First-principles data

## Rh (Fm-3m), free-standing 0.66 nm thick (111) film, 3 atomic layers, 300 K, current along [1-21]
PBEsol on rescaled r2SCAN geometries results
remark: not checked against measurements
Sharvin conductance per width G_Sh/W at a Fermi-level offset of -0.2 eV: 18.7 G₀/nm
Sharvin conductance per width G_Sh/W at a Fermi-level offset of -0.1 eV: 18.5 G₀/nm
Sharvin conductance per width G_Sh/W at a Fermi-level offset of +0.1 eV: 17.0 G₀/nm
Sharvin conductance per width G_Sh/W at a Fermi-level offset of +0.2 eV: 17.5 G₀/nm

## isolated molybdenum adatom on the (110) surface of copper subjected to 3% tensile biaxial strain
r2SCAN+rVV10 results
remark: the adatom is metastable, as it's lower once it enters or rearranges the surface
exchange-reaction energy with a surface atom: -0.462 eV

## Pd2Si (P-62m), randomly placed Si vacancies, 12.2 per 100 lattice sites, or 37% of the Si sites
PBEsol results
remark: the lattice partly rebuilt itself on relaxing; a cell changed shape, which a film might not allow
crystal density: 10.0 g/cm³
volume change relative to the perfect crystal with the same number of lattice sites (uncertainty at least 0.5 percentage points): -8.3 %

## 4H-SiC (P63mc), Cl on C's site next to interstitial N, 4H polytype, charge -1, Cs symmetry, atom: the defect's N, with 3 Si and 1 Cl as neighbours
RPBE at r2SCAN's lattice results
remark: further local modes may be missing
largest wavenumber from the one-atom partial Hessian (rest of the lattice frozen): 707 cm^-1

## organosilicate glass (SiCOH) with CH2 as a quarter of its bridges (modelled as Si32C16O48H32), reaction Si-O + H2 → Si-H + H-O of one molecule with one Si-O bond, at one 1.63 Å bond picked for a low transition state, with the attacked Si bonded to 3 O and 1 C, and the leaving O to 2 Si at an angle of 138° to the bond
transition-state theory on r2SCAN+rVV10 results
remark: not checked against measurements; the glass is a bond-switching model; no tunnelling or back reaction
log₁₀ A (pre-exponential factor A in s⁻¹, with zero-point correction, 900 °C): 9.2

## SiF adlayer on the Mo(110) surface, 1.12 nm² cell
rev-vdW-DF2 results
adlayer energy of formation normalized per adsorbate, 13.4 adsorbates per nm², reference gases HF, SiH4 and H2: -2.09 eV

## planar-constrained hexagonal h-Al0.75Sc0.25N with 16.7% of the cations replaced by Ga, clamped to the wurtzite phase's (0001) plane at +1% biaxial strain, one quasi-random Al28Sc12Ga8N48 cell
HSE06 on r2SCAN+rVV10 geometries results
remark: not checked against measurements
relative energy (wurtzite film = 0): 267.1 meV per formula unit

## amorphous SiO2 surface with 4.1 OH groups per nm², band of the antisymmetric Si-O stretch of O bonded to two Si (the higher in wavenumber of 2 such; one mode per cell) at the reacting site after the step O-H* + O-SiH3* → (O)2SiH2* + H2 (earlier: SiH3(NiPr2) binds at O-H and loses NiPr2 as HNiPr2), 1.5 nm² cell
PBEsol results
remark: not checked against measurements; one small patch, and a learned potential made the glass; the product may have lower forms
infrared intensity I_⊥ (per cell, field perpendicular to the surface plane): 160 km/mol

## η2-CuAl (No. 12), averaged over orientations, single crystal with fully diffuse surfaces
r2SCAN + a Boltzmann size-effect model results
remark: not checked against measurements; its bulk resistivity comes from a calculation that missed its lab check
295 K resistivity of a 5 nm-thick film: 15.9 μΩ cm
295 K resistivity of a 10 nm-thick film: 10.8 μΩ cm
295 K resistivity of a 20 nm-thick film: 7.92 μΩ cm
295 K resistivity of a 50 nm-thick film: 6.02 μΩ cm

## Chevrel phase CaMo6S8, r2SCAN structure
r2SCAN + Boltzmann transport with a constant mean free path results
remark: not checked against measurements
orbital magnetoresistance with the field perpendicular to the current (three-axis average, field × mean free path = 100 T nm): 1.5 %
orbital magnetoresistance with the field perpendicular to the current (three-axis average, field × mean free path = 1000 T nm): 45 %
orbital magnetoresistance with field parallel to current (average of three axes, B times mean free path = 100 T nm): 0.81 %
orbital magnetoresistance with field parallel to current (average of three axes, B times mean free path = 1000 T nm): 23 %

## zinc blende SiGe, silicon self-interstitial (Si_i), an ordered alloy, charge +1, spin 1/2, about C1 symmetry, nucleus: Si with 4 Ge at 2.38 to 2.40 Å, 3.47 Å from the atom with the most spin
PBEsol on HSE06 geometries results
remark: this charge is never the stable one; sensitive to the k-mesh
net unpaired spin inside the atomic Voronoi polyhedron: 0.015 electrons

## H⁺-consuming complexation of aqueous [TaO(OH)3(H2O)2] by NO3⁻ yielding [Ta(NO3)(OH)4(H2O)] and H2O, ligand, in any protonation state: nitrate
r2SCAN-D4/SMD//B3LYP-D4 with 12 explicit outer waters results
remark: not checked against measurements, and ωB97M-V/SMD's mean absolute error on binding constants is 1.8 log units
decimal logarithm of the equilibrium constant K at 25 °C: 2.6

## transition state of the gas-phase reaction Al(CH3CH(CH3)O)(CH3)2 + SiH(OSiH3)3 → AlH(CH3CH(CH3)O)(CH3) + Si(CH3)(OSiH3)3, singlet path; second reactant: a molecular model of a hydride; surface modeled: silica
ωB97X-D3(BJ) results
imaginary frequency magnitude: 111 cm^-1
length of the additional Al-Si bond between the two reactants: 2.63 Å
bond order (Mayer) of the additional Al···Si bonding interaction between the reactants: 0.30
Hirshfeld fragment charge (first reactant): 0.17 e

## B2 osmium monosilicide
LAK results
remark: not checked against measurements
combined area of the spin-up and spin-down Fermi surfaces: 18.4 Å⁻²
Fermi velocity averaged over the Fermi surface: 12.5 ×10⁵ m/s
density of states at the Fermi level: 0.128 states/(eV atom)

## gaseous SiCl2(OH2), name: aquadichlorosilicon
ωB97M-V without VV10//ωB97X-D3(BJ) results
remark: not checked against measurements
average static electronic dipole polarizability: 10.2 Å^3

## otherwise H-covered Si(001)-2×1, band of the bend of H bonded to two Si (mixed with the bend of SiH bonded to two Si; the higher in wavenumber of 2 such; one mode per cell) at the reacting site after the step Cl* + H* → HCl(g) (with both atoms from the first of two neighbouring top atoms that aren't dimerised (SiH-Cl and SiH-H); each site atom also has an outer H), 2.4 nm² cell
PBEsol results
remark: the product may have lower forms
harmonic frequency: 793 cm^-1